| Compound | Space group | Functional | Result |
|---|---|---|---|
| In3AlN4 | Cm | r2SCANh | calculated E_g 1.37 eV |
| Mg16Sn15SiAs16P16 | C2 | HSEsol | formation energy -0.37 eV per atom |